DFT results

* bcc W(110) / 7 atomic planes of Ta-terminated rock-salt TaN(111) / fcc Cu(111) junction, bottom layer first, near-coincidence cell with 10, 9 and 12 surface unit cells, strain no more than 4.1%, twist angles between neighbouring crystals' close-packed directions θ1 = 0°, θ2 = 29°: r2SCAN (remark: an idealized interface; a lower structure may exist) σ_Bader(W, bottom) -2.8 e/nm², areal Bader charge density of the TaN 6.6 e/nm², top Cu net Bader charge per unit interface area -3.8 e/nm²